## LaAcCoAlO₆ [P4/nmm]
r2SCAN results
enthalpy of formation: -3.07 eV/atom